Crystal & Symmetry & System & Theory & Remark & Result \\
\hline
4H-SiC & No. 186 & Si$_{C}$–Sc$_{Si}$, 4H polytype, charge 0, spin 1/2, on the quasi-cubic site of C and the quasi-cubic site of Si, about C3v symmetry, nucleus: C with 3 Si at 1.82 to 1.86 Å and 1 Sc at 2.07 Å, 3.22 Å from the atom with the most spin, mean of 3 alike & HSE06 hybrid DFT & - & principal ¹³C hyperfine coupling constant of smallest magnitude 4.08 MHz; A(¹³C) principal value (second largest in magnitude) 4.44 MHz; A(¹³C) principal value (largest in magnitude) 13.7 MHz; core contribution to A$_{iso}$(¹³C) -2.85 MHz \\
amorphous Ga-Zn mixed oxide with a molar Ga-to-Zn ratio of 1:1 & - & Zn atom (neighbours O at 1.86, 1.88 and 1.89 Å; nearest metal Zn at 2.98 Å; 2.13 Å from the defect) at an O vacancy (charge +2; the missing O was bonded to 4 Zn; nearest metals Zn at 1.8 Å, Zn at 2.1 Å, Zn at 2.4 Å, Zn at 2.5 Å and Ga at 3.0 Å) & LAK ΔSCF on r2SCAN geometries & not checked against measurements; a learned potential made the glass; without the cell's charged background, about 0.2 eV higher per unit of positive charge & Zn 2p core-level binding energy shift relative to the Zn average in the defect-free film 0.38 eV \\
amorphous In-Ga mixed oxide with a molar In-to-Ga ratio of 1:2 & - & O atom (bonded to 1 In and 2 Ga; 3.78 Å from the defect) at an O vacancy (charge 0; the missing O was bonded to 1 In and 2 Ga; nearest metals Ga at 1.7 Å, In at 1.8 Å, Ga at 2.4 Å, Ga at 3.4 Å and Ga at 3.4 Å) & r2SCAN meta-GGA & such values missed their lab check; a learned potential made the glass; it may ionize in a larger cell & ¹⁷O quadrupole coupling C_Q (eQV_zz/h) 4.96 MHz; quadrupolar asymmetry parameter η$_Q$ 0.37 \\
adlayer of hfac on Al/Cu-terminated η2-CuAl(001) (axes b < c < a) & - & 1.48 nm² cell, hfac: hexafluoroacetylacetonate & rev-vdW-DF2 & not checked against measurements; at best metastable in rev-vdW-DF2; a forced packing, past saturation & adsorbate formation energy, averaged over the adlayer at 3.4/nm², with respect to H$_2$O(g), CH$_4$(g), HF(g) and H$_2$(g) 7.98 eV \\
unfunctionalized AlN(10-10) & - & ordered monolayer of the thiol C12H23F3S (R-SH → RS* + H*, R = 12,12,12-trifluorododecyl, H* on a surface anion), molecules packed at 4.32 per nm², 2 to a cell & rev-vdW-DF2 & this kind of calculation missed its lab check & monolayer height, measured from the uncoated surface's highest atom to the molecules' highest atom with H omitted 14.6 Å \\
free-standing (001) slab of monoclinic (P21/c) ZrO$_2$ with 6 cation layers & - & p(2×1), clean surfaces, 1 substitutional Zn at Zr sites with 1 O vacancy per 54 Å² cell, dopants in the surface cation layer & one-shot HSE06 on r2SCAN+rVV10 orbitals and geometries & the same calculation in r2SCAN+rVV10 missed its lab check; the doped film is only metastable with the dopants in the middle & E$_{seg}$ (vs. film center, < 0 favorable) -1.733 eV per Zn \\
bare β-Ga2O3(010) & - & ordered monolayer of the carboxylic acid C13H26O2 (R-COOH → RCOO* + H*, R = dodecyl, H* on a surface anion), 2.91 molecules per nm², 2 per cell & optB88-vdW on rev-vdW-DF2 geometries & not checked against measurements; the uncoated surface has a lower, rebuilt form & ΔE$_{rxn}$ per molecule (vs uncoated surface + gas, negative if favourable) -3.91 eV \\
Mn in place of one Ti atom 4.2 Å below the TiN(100) surface & - & - & r2SCAN+rVV10 on rescaled rev-vdW-DF2 geometries & the same calculation in rev-vdW-DF2 missed its lab check on pure metals & formation energy of substitutional Mn with respect to an isolated Mn atom and elemental solid Ti -0.53 eV \\
bare θ-TaN(0001), ending in Ta & - & Cl atom (bonded to 3 Ta of the surface) of reacted SiMe3Cl (split into C2H6Si (on Ta), CH3 (on Ta) and Cl (on Ta)), adsorbate coverage of 1.12 per nm² & r2SCAN ΔSCF on r2SCAN+rVV10 geometries & not checked against measurements; the surface is metastable, as it has a lower form; other products may be lower & core-level Cl 2p3/2 binding-energy shift (relative to Cl bonded to Si in gaseous SiMe3Cl, after adding the adsorbate-free surface's work function) -0.48 eV; initial-state part of the Cl 2p3/2 shift (relative to Cl bonded to Si in gaseous SiMe3Cl, after adding the adsorbate-free surface's work function) 2.75 eV; final-state (screening) part of the Cl 2p3/2 shift (relative to Cl bonded to Si in gaseous SiMe3Cl, after adding the adsorbate-free surface's work function) -3.23 eV \\
hydroxylated monoclinic HfO2(-111), with 2.3 terminal OH and 2.3 bridging OH per nm² & - & reaction O-H* + Sb(OEt)3 → O-Sb(OEt)2* + EtOH (first ligand exchange), 1.31 nm² cell & HSE06-D3(BJ)//r2SCAN+rVV10 & not checked against measurements & energy of reaction from isolated reactants to isolated products, at the best site identified -1.97 eV \\
amorphous InGaZnO$_4$ & - & O atom (bonded to 1 In, 1 Ga and 2 Zn; 3.17 Å from the defect) at an O vacancy with one H 4.0 Å away (charge -1; as H on metal; the missing O was bonded to 1 In, 1 Ga and 1 Zn; the metals nearest to the vacant site are Ga at 1.4 Å, In at 1.7 Å, Zn at 2.2 Å, Zn at 3.3 Å and In at 3.5 Å) & r2SCAN meta-GGA & such values missed their lab check; a learned potential made the glass; metals trap two of the electrons, and in HSE06 such forms are almost never as stable as charge +1 & ¹⁷O quadrupole coupling C_Q (eQV_zz/h) 3.29 MHz; quadrupolar asymmetry parameter η$_Q$ 0.56 \\
diamond (C) & - & Re$_{C}$, total magnetic moment 2 μB for q = +1 and 1 μB for q = 0 & DD-r2SCAN & such values missed their lab check & reorganization energy in charge state +1, from the optimized geometry of charge state 0 0.04 eV; Huang–Rhys factor in charge state +1, starting from the geometry of charge state 0 0.40; accepting-mode phonon energy ħΩ for charge state +1, along the +1/0 configuration coordinate 93 meV; reorganization energy in charge state 0, from the optimized geometry of charge state +1 0.04 eV; Huang–Rhys factor in charge state 0, starting from the geometry of charge state +1 0.40; accepting-mode phonon energy ħΩ for charge state 0, along the +1/0 configuration coordinate 94 meV \\
amorphous Ga-Zn mixed oxide with a molar Ga-to-Zn ratio of 1:5 & - & O atom (bonded to 1 Ga and 3 Zn; 3.87 Å from the defect) at an O vacancy with one H 2.6 Å away (charge -1; as H on metal; the missing O was bonded to 1 Ga and 2 Zn; the metals nearest to the vacant site are Zn at 1.4 Å, Zn at 1.5 Å, Zn at 1.8 Å, Ga at 2.5 Å and Zn at 2.9 Å) & r2SCAN meta-GGA & not checked against measurements; a learned potential made the glass; it may ionize in a larger cell; metals trap two of the electrons, and in HSE06 such forms are almost never as stable as charge +1; without the cell's charged background, about 0.2 eV higher per unit of positive charge; with the core hole its sign may differ & initial-state chemical shift of the O 1s binding energy from its mean in the defect-free film -0.09 eV; change in the atom's initial-state O 1s binding energy on introducing the defect -0.23 eV \\
single adatom of Pt at a step of type A (square microfacet) on Ir(111) & - & - & DFT (PBEsol) & the same calculation in r2SCAN+rVV10 missed its lab check on barriers & E$_d$ on the upper terrace (hop mechanism) 0.283 eV; barrier to adatom hopping along the ascending step edge, on the lower terrace side 0.912 eV; downhill hopping barrier across the step, from the upper edge 0.390 eV; Ehrlich–Schwöbel barrier via hopping (saddle-point energy at the step minus that on the terrace) -0.154 eV; step-down diffusion barrier via atomic exchange, relative to the upper-edge site 0.820 eV; ΔE$_{ES}$ for the exchange mechanism, E$_{TS}$(descent) − E$_{TS}$(terrace) 0.276 eV \\
surface reaction CoH(PF$_3$)$_4$(ads) → CoH(PF$_3$)$_3$(ads) + PF$_3$(ads) on Co/Si-terminated CoSi(100) with preadsorbed Si at a coverage of 15.4 nm⁻² & - & periodic surface cell of 1.56 square nanometres & r2SCAN+rVV10//rev-vdW-DF2 & the same calculation in rev-vdW-DF2 missed its lab check on clean surfaces' barriers; the layer is metastable; a lower path, on which other bonds change too, may exist; the slab's lower magnetic state isn't used; it binds differently on the clean surface; the clean surface's cell may differ in width; the clean surface's value is doubtful & ΔE$_a$,app (covered − clean), with gas-phase reference states 1.47 eV \\
(10-14)-oriented FeCl$_2$ surface & - & top Fe atom (originally bonded to 5 Cl) carrying 1 en (en = ethylenediamine), in-plane supercell area: 1.50 nm2 & r2SCAN+rVV10 & - & Fe Bader charge 1.32 e; Σq_Bader over the ligands 0.19 e; outward relaxation of the Fe atom 0.19 Å; minimum bond length of the Fe atom to the surface 2.32 Å; number of surface atoms still bonded to the Fe atom 5 \\
wurtzite Zn$_{0.67}$Mg$_{0.33}$O doped with 4.17% Be on the cation sites & - & 0 GPa, Zn$_{30}$Mg$_{16}$Be$_2$O$_{48}$ quasirandom supercell, single configuration & r2SCAN+rVV10 & - & mean Zn charge state from Bader partitioning, positive for electron loss 1.28 e; mean Mg charge state from Bader partitioning, positive for electron loss 1.73 e; mean Be charge state from Bader partitioning, positive for electron loss 1.77 e; mean O charge state from Bader partitioning, positive for electron loss -1.45 e \\
Ni at the Σ9 (114)[1-10] symmetric tilt grain boundary in fcc Cu & - & substituting for Cu 3.0 Å from the boundary plane, one solute atom per 1.08 nm² & r2SCAN meta-GGA & this method missed its lab check & energy change on moving the solute from a substitutional site in bulk Cu to the segregation site 0.01 eV \\
3C-SiC (space group F-43m) with 1.56% of the Si atoms replaced by B (7.6×10²⁰ cm⁻³) & - & neutral dopants on a regular lattice, r2SCAN cell of the dopant-free crystal, SOC off & r2SCAN meta-GGA & the same calculation in HSE06 missed its lab check & optical m* for p-type carriers 0.713 m_0; Drude plasma frequency 1.21 eV \\
interstitial Co in a-SiOₓ with stoichiometry parameter x = 1.75 & - & in the +1 charge state, mean over the most stable site of each cell & r2SCAN meta-GGA & the glass is a bond-switching model & total spin magnetic moment 2 Bohr magnetons \\
a-Al$_2$O$_3$ with OH coverage of 7.2 nm⁻² & - & C atom (in C8H25N4Zr; bonded to 3 H and N; one of 8 alike) of reacted Zr(NMe2)4 (turned into C8H25N4Zr (with H from the slab, on O)), adsorbate coverage of 0.45 per nm² & r2SCAN+rVV10 & one small patch, and a learned potential made the glass; the surface is metastable, as it has a lower form; other products may be lower & minimum C–H bond length 1.09 Å; largest bond length d(C–H) 1.10 Å; length of the C–N bond 1.45 Å; perpendicular height above the outermost heavy atom of the adsorbate-free substrate 3.3 Å \\
NiSi & Pnma & N-N pair (N off-centre on a vacant Ni site), MnP type structure, 96-site supercell, 3.50 Å apart, on lattice sites 2.69 Å apart, sharing no host neighbours, each N beside 3 Si and 1 Ni & PBEsol on rescaled r2SCAN geometries & not checked against measurements; may include binding to the vacancy beside N; the interaction reaches far, so further shells and periodic images may matter & binding energy (positive for attraction) -0.069 eV \\
the aqueous cleavage of the Si-Ge bond of SiH2(GeH3)-GeH3 (a cluster model of SiGe) by F⁻ & - & 2 further explicit waters, etchant at 1 mol/L, associative path & ωB97M-V/SMD//B3LYP-D4 & this method missed its lab check; no saddle was found, so a constrained structure stands in for it; a structure keeps a stray imaginary mode & TS3 electronic energy referenced to the free reactants (Si-O bond-forming step) 7.0 kJ/mol \\
initially bare Al(111), then modified (added O: 3.6 per nm²) & - & recoil ejection of Al from the surface, kick along the outward normal to the Al atom, which has 6 Al-Al and 2 Al-O bonds to the surface and lies 0.61 Å below the highest atom, 0.83 nm² cell at 0 K, one trajectory after a recoil of 6.779 eV & r2SCAN molecular dynamics & - & Al kinetic energy perpendicular to the surface at 66.47 fs 1.53 eV; Al kinetic energy perpendicular to the surface at 83.8 fs 0.89 eV; Al kinetic energy perpendicular to the surface at 104.8 fs 0.63 eV; Al kinetic energy perpendicular to the surface at 128.79 fs 0.48 eV \\